Calculated properties

At the PET-OMat-S (machine-learned potential) level, a Ti2O3(0001) slab (space group R-3c, #167) (11.5 Å film) shows an E_surf of 1.2 J/m^2.
According to PBE, an AuCuGe2(10-10) slab (space group P-3m1, #164) (13.7 Å film) has an E_surf of 0.6 J/m^2.
According to SevenNet-0 (machine-learned potential), an AlTaO4(001) slab (space group C2/m, #12) (6.2 Å film) has an E_surf of 0.7 J/m^2.
According to PBEsol, the (100) surface of Sr2CuO3 (space group Immm) (3.6 Å film) (remark: doubtful: it includes the strain energy of another functional's geometry) has an E_surf of 1.1 J/m^2.